Simulation summary

Within LAK on r2SCAN geometries, an O atom (bonded to 1 In and 2 Zn; 2.49 Å from the defect) at interstitial H (charge -1; as H on metal; nearest metals Zn at 1.6 Å, In at 2.0 Å, Zn at 3.2 Å, Zn at 3.3 Å and In at 3.7 Å) in amorphous InGaZnO4 with a low mass density of 5.53 g cm⁻³ (remark: such values missed their lab check; a learned potential made the glass; usually not the lowest form at this charge) is found to have a quadrupole coupling C_Q of ¹⁷O of 5.14 MHz.
Within HSE06 on r2SCAN geometries, an O atom (bonded to 3 In; 3.86 Å from the defect) at interstitial H (charge +1; as a hydroxyl; nearest metals Zn at 2.5 Å, In at 2.6 Å, Ga at 2.6 Å, In at 2.7 Å and In at 3.0 Å) in a-InGaZnO (In:Ga:Zn = 4:1:1) (remark: such values missed their lab check; a learned potential made the glass; the sign means little, as η is near 1) is found to have a quadrupole coupling C_Q of ¹⁷O of 5.43 MHz.
Within LAK on r2SCAN geometries, an O atom (bonded to 3 In; 3.86 Å from the defect) at interstitial H (charge +1; as a hydroxyl; nearest metals In at 2.7 Å, In at 2.7 Å, In at 2.8 Å, In at 3.2 Å and Ga at 3.4 Å) in a-InGaZnO (In:Ga:Zn = 2:1:1) (remark: such values missed their lab check; a learned potential made the glass) is found to have a quadrupole coupling C_Q of ¹⁷O of 3.80 MHz.
An O atom (bonded to 1 Ga and 3 Zn; 2.89 Å from the defect) at an O vacancy (charge 0; the missing O was bonded to 2 Ga and 1 Zn; nearest metals Ga at 1.5 Å, Ga at 1.6 Å, Zn at 2.0 Å, Zn at 2.7 Å and Zn at 3.6 Å) in amorphous GaZnO_x (Ga/Zn = 1/2) was studied in LAK on r2SCAN geometries (remark: such values missed their lab check; a learned potential made the glass), where its quadrupole coupling C_Q of ¹⁷O equals 1.82 MHz.